Simulation summary

When a surface O atom (bonded to H and 2 Zr; 0.1 Å above the adsorbate-free surface's top heavy atom) beside reacted HCOOH (split into CHO2 (on Zr) and H (on O)) on clean m-ZrO₂(1̄11) (coverage 0.75 per nm²) is calculated with r2SCAN+rVV10 (remark: other products may be lower), the O–H bond length is 0.97 Å, the O-Zr bond length (min) is 2.18 Å and the longest O-Zr bond distance is 2.22 Å. When a surface O atom (bonded to H and Al, and to Si of the adsorbate; donating an H bond to I; 0.3 Å below the adsorbate-free surface's top heavy atom) beside reacted SiI4 (split into I3Si (on O) and I (with no bond to the surface)) on amorphous Al₂O₃ surface with OH at an areal density of 7.2 nm⁻² (coverage 0.90 per nm²) is calculated with r2SCAN+rVV10 (remark: one small patch, and a learned potential made the glass; the surface is metastable, as it has a lower form; other products may be lower), the O–H bond length is 1.02 Å, the O–Al bond length is 2.09 Å, the distance from surface O to the bonded Si atom of the adsorbate is 1.68 Å and the hydrogen-bond distance from the donated H to the I acceptor is 2.31 Å. When an O atom (in C2H8NOSi; bonded to H and Si; accepting an H bond from O, donating an H bond to O) of the adsorbed product of the step O-SiH(NMe2)2* + H2O → O-SiH(NMe2)(OH)* + HNMe2 (earlier: SiH(NMe2)3 binds at O-H and loses NMe2 as HNMe2) on amorphous SiO2 with 4.1 OH per nm² (coverage 0.69 per nm²) is calculated with r2SCAN+rVV10 (remark: one small patch, and a learned potential made the glass; the surface is metastable, as it has a lower form; the product may have lower forms), the O–H bond length is 0.98 Å, the O–Si bond length is 1.65 Å, the hydrogen-bond distance to the H of the donor O–H group is 1.78 Å, the hydrogen-bond distance from the donated H to the O acceptor is 1.82 Å and the height along the surface normal, measured from the adsorbate-free slab's topmost heavy atom is 0.7 Å. We ran r2SCAN+rVV10 on a surface O atom (bonded to H and Hf, and to Si of the adsorbate; 0.2 Å above the adsorbate-free surface's top heavy atom) beside intact adsorbed Si(nPr)Cl3 on hydroxylated monoclinic HfO₂(1̄11) surface (2.3 terminal OH/nm², 2.3 bridging OH/nm²) (coverage 0.76 per nm²) (remark: at best metastable, as a reacted form is lower) and found that its O–H bond length is 0.98 Å, its O–Hf bond length is 2.30 Å and its distance from surface O to the bonded Si atom of the adsorbate is 1.71 Å.